{"formula": "hcp Ni", "case": "substitutional Fe atom, substituted fraction x = 1/36", "xc": "r2SCAN+rVV10", "density of states within about 0.4 eV of the Fermi level [states/eV per atom]": 1.328, "spin polarisation near the Fermi level [%]": -77.11, "net spin moment of the cell [μB]": 26.43, "largest spin moment on one atom [μB]": 3.112}
{"formula": "scheelite-type YVO4", "sg": "I41/a", "case": "Ce substituting for Y, 12.5% Ce", "xc": "vdW-DF2", "net spin moment of the cell [μB]": 1.003, "largest spin moment on one atom [μB]": 0.775}
{"formula": "orthorhombic KTl₂AgH₄", "sg": "Imm2", "xc": "DFT (PBEsol)", "highest zone-centre vibration of the computed cell [cm⁻¹]": 1271, "median energy of the optical transitions [eV]": 3.252}
{"formula": "orthorhombic RhAl₃", "sg": "Cmcm", "xc": "PBEsol+DMFT", "largest lasting moment of a d shell in the paramagnet [μB]": 0.029, "largest instantaneous moment of a d shell [μB]": 1.108, "mass enhancement of the quasiparticles": 1.016}
{"formula": "Cd4Hg2SSe5", "sg": "R3", "xc": "r2SCAN meta-GGA", "lattice constant a [Å]": 7.480, "lattice constant c [Å]": 21.15}
{"formula": "orthorhombic Ti₃Ru₃Ni₂Al₂", "sg": "Amm2", "xc": "DFT (PBEsol)", "elastic Debye temperature [K]": 488.7}
{"formula": "orthorhombic Ga₇BAs₄Sb₄", "sg": "Amm2", "case": "Fe-on-Ga substitution (site 3 of 5), substituted fraction x = 1/14", "xc": "r2SCAN+rVV10", "remark": "doubtful: the moment doesn't fit the electron count, so bands are partly filled on this k-mesh", "theoretical gap between filled and empty levels [eV]": 0.000}
{"formula": "monoclinic ordered Hg₀.₆Zn₀.₄Te", "sg": "C2", "case": "(100) face, slab thickness = 15.0 Å", "xc": "HSE06 hybrid DFT", "theoretical band gap [eV]": 1.59}
{"formula": "tetragonal CoPtNi₂Al₄", "sg": "I4/mmm", "case": "neutral Co-on-Pt antisite defect, 32-atom supercell", "xc": "PBEsol+DMFT", "largest lasting moment of a d shell in the paramagnet [μB]": 0.492, "largest instantaneous moment of a d shell [μB]": 1.387}
{"formula": "monoclinic Ca₂ScMoO₆", "sg": "C2/m", "case": "N-on-O substitution (4-fold site), 8.33% N substitution", "xc": "DFT-LDA", "density of states within about 0.4 eV of the Fermi level [states/eV per atom]": 0.279, "net spin moment of the cell [μB]": 0.000, "largest spin moment on one atom [μB]": 0.000}
{"formula": "orthorhombic ordered Cd₀.₇₅Zn₀.₂₅S₀.₂₅Te₀.₂₅Se₀.₅", "sg": "Amm2", "xc": "DFT (PBEsol)", "volume [Å³ per atom]": 27.2}
{"formula": "tetragonal IrCo₄", "sg": "I4/m", "case": "(110) face, slab thickness = 7.9 Å", "xc": "DFT (PBEsol)", "density of states within about 0.2 eV of the Fermi level [states/eV per atom]": 1.604, "spin polarisation near the Fermi level [%]": -38.03, "largest spin moment on one atom [μB]": 1.860}
{"formula": "scheelite LuVO₄", "case": "Ir-on-vanadium substitution, substituted fraction x = 1/4", "xc": "r2SCAN meta-GGA", "lattice constant c [Å]": 10.86, "mean distance from the doped site to its 4 nearest neighbours [Å]": 1.901, "change in volume per atom [%]": 0.572}
{"formula": "tetragonal BeHgGeSe₄", "sg": "I4̄", "case": "neutral vacant Ge site, 35-atom supercell", "xc": "HISS", "theoretical widest gap near the Fermi level [eV]": 1.425, "theoretical gap between filled and empty levels [eV]": 1.425}
{"formula": "Pd7Cu", "sg": "Fm-3m", "case": "Co substituting for Cu, 1 in 4", "xc": "DFT (PBEsol)", "lattice constant a [Å]": 7.690, "mean distance from the doped site to its 12 nearest neighbours [Å]": 2.708, "change in volume per atom [%]": -0.004}
{"formula": "cubic V₄AlSe₈", "sg": "F4̄3m", "case": "(001) face, slab thickness = 5.0 Å", "xc": "DFT (PBEsol)", "electron affinity [eV]": 4.97}